Simulation summary

beta-Ga2O3 (space group C2/m), C on O's site next to S on O's site, charge +1, spin 1/2, on the O site with 3 Ga at a mean 1.91 Å and the O site with 3 Ga at a mean 1.91 Å, about C1 symmetry, nucleus: Ga with 3 O at 1.82 to 1.88 Å and 1 C at 1.94 Å, 1.94 Å from the atom with the most spin by HSE06 (remark: this charge is never the stable one; the isotropic part lacks core polarization) → isotropic ⁶⁹Ga hyperfine coupling a -46.8 MHz, axial ⁶⁹Ga hyperfine coupling b (A∥ = a + 2b) 7.08 MHz
two-dimensional WS2 monolayer, one impact of a neutral 5 eV H atom, normal impact, line of incidence missing the top S by 0.49 Å and the W 1.6 Å below the top by 1.42 Å, substrate at 0 K, z measured downward from the highest host atom, z < 0 above by r2SCAN molecular dynamics (remark: one trajectory, not a mean) → gain in potential energy (at 75.2 fs) 0.25 eV
nickel (space group Fm-3m, No. 225), (243) surface, off-cut from (111), not reconstructed by r2SCAN+rVV10 on rescaled PBEsol geometries (remark: not checked against measurements) → surface energy 2.78 J/m²; vs observed: Ni (Fm-3m): mean surface energy 2.28 J/m² (crystal-vapor)
O vacancy with added NH near the interface of amorphous SiO2 on amorphous InGaZnO4, d_int = 0.3 Å (in a-SiO2, from interface #1) by HSE06 (remark: one site in one model; the passivant doesn't stay bonded at the defect; this method missed its lab check) → isotropic N-14 hyperfine coupling of the atom with the most spin (charge state +3) 22.0 MHz